Simulation summary

According to r²SCAN on HSE06 geometries, Be on Ga's site next to P on N's site in wurtzite GaN [P63mc] (charge 0, spin 1/2, about Cs symmetry, nucleus: Ga with 3 N at 1.92 to 1.94 Å and 1 P at 2.24 Å, 2.24 Å from the atom with the most spin, mean of 2 alike) (remark: the isotropic part lacks core polarization; in a test radical the isotropic part was over 25% off the all-electron value) has a ⁶⁹Ga isotropic hyperfine coupling of -44.4 MHz and an anisotropic part (A∥ − a<sub>iso</sub>)/2 of the ⁶⁹Ga hyperfine interaction of 3.63 MHz.
At the HSE06 hybrid DFT level, the nitrogen–calcium complex (NO–CaGa) in β-gallium oxide (charge +3, spin 1/2, on the O site with 3 Ga at a mean 1.91 Å and the Ga site with 6 O at a mean 2.00 Å, about C1 symmetry, nucleus: Ga with 4 O at 1.78 to 2.02 Å, 2.76 Å from the atom with the most spin) (remark: the isotropic part lacks core polarization) shows a ⁶⁹Ga isotropic hyperfine coupling of 52.3 MHz and an anisotropic part (A∥ − a<sub>iso</sub>)/2 of the ⁶⁹Ga hyperfine interaction of 5.88 MHz.